Calculated properties

revPBE predicts that substitutional selenium on the bromine site (Se_Br) in a sheet of ordered HfNI0.5Br0.5 (1 in 4) (remark: doubtful: the moment doesn't fit the electron count, so bands are partly filled on this k-mesh) has a theoretical widest gap near the Fermi level of 1.206 eV and a theoretical gap between filled and empty levels of 0.000 eV.